Calculations on cubic Pd<sub>2</sub>In<sub>2</sub>O<sub>7</sub> [Fd-3m] with r2SCAN yield a conduction-band effective mass of 5.60 mₑ.
Calculations on B11 TiCu with r2SCAN yield a σ<sub>abs</sub>/V for a small spherical nanoparticle in water at λ = 400–700 nm of 14 μm²/μm³ and a σ<sub>abs</sub>/V for a small spherical nanoparticle in water at λ = 700–1350 nm of 3.5 μm²/μm³.
With r2SCAN, we obtain for hexagonal ZrFe<sub>6</sub>Ge<sub>6</sub> [P6/mmm] a 4d-projected electron count per Zr site in the occupied bands of 3.3, a normalized first moment of the occupied Zr 4d projected density of states about E<sub>F</sub> of -2.52 eV, a 3d-projected electron count per Fe site in the occupied bands of 6.8, a normalized first moment of the occupied Fe 3d projected density of states about E<sub>F</sub> of -2.89 eV, a 4s-projected electron count per Ge site in the occupied bands of 1.4 and a normalized first moment of the occupied Ge 4s projected density of states about E<sub>F</sub> of -9.31 eV.
With HSE06, we obtain for Rb2NiSb2 [Cmcm] a calculated E<sub>g</sub>^dir of 1.45 eV, a calculated band-gap energy (incl. SOC) of 1.21 eV and a calculated direct gap E<sub>g</sub>,dir with spin-orbit coupling included of 1.45 eV.